According to ωB97M-V//ωB97X-D3(BJ), the vapor-phase ligand metathesis of TiI₄ with AlCl₃ giving TiClI₃ and AlCl₂I (remark: not checked against measurements) has a ΔrH(298 K) of -0.5 kJ mol⁻¹, a reaction free energy ΔG at 100 °C and 1 bar of -10.6 kJ mol⁻¹, a reaction free energy ΔG at 200 °C and 1 bar of -13.5 kJ mol⁻¹, a reaction free energy ΔG at 300 °C and 1 bar of -16.5 kJ mol⁻¹ and a reaction free energy ΔG at 400 °C and 1 bar of -19.5 kJ mol⁻¹.
According to r2SCAN+rVV10, a top In atom (originally bonded to 3 O and 3 F) on bixbyite-structure In₂O₃(111) fluorinated to 3.4 F per nm² (1.78 nm² cell) has a Bader net atomic charge (NAC) of In of 2.03 e and a shortest indium–surface bond length of 2.11 angstrom.
According to rev-vdW-DF2//r2SCAN+rVV10, the reaction H(surface) + 1/2 F2(g) → F(surface) + 1/2 H2(g) on Si₀.₅Ge₀.₅(100)-(2×1), with one H on each dimer atom, after replacing 3.3 H per nm² by F (1.23 nm² cell) (remark: r2SCAN+rVV10 missed its lab check on metals; one random arrangement of the alloy) has a mean energy of reaction for building up this coverage from zero of -3.70 eV.
At the r2SCAN+rVV10 level, distorted cubic TaN(100), bare, with adsorbed W(CO)₆ (coverage 0.65 per nm², intact) (remark: a lower magnetic state wasn't used; the thin slab distorts; the surface is metastable, as it has a lower form) shows a minimum C-Ta distance between adsorbate C and surface Ta of 2.05 angstrom, a minimum O-Ta distance between adsorbate O and surface Ta of 2.11 angstrom, a largest change in d(W–C) from the free to the adsorbed molecule of 0.226 angstrom and a largest change in d(C–O) from the free to the adsorbed molecule of 0.136 angstrom.